Calculated properties

zinc-blende CdTe (F-43m), Ag on Cd's site next to P on Te's site, charge +2, atom: Te with 1 P at 2.58 Å and 3 Cd at 2.86 to 2.96 Å, 2.6 Å from the defect; PBEsol ΔSCF on r2SCAN geometries (remark: such values missed their lab check, which had only other elements); ΔE<sub>B</sub>(Te 3d) relative to the perfect crystal 0.91 eV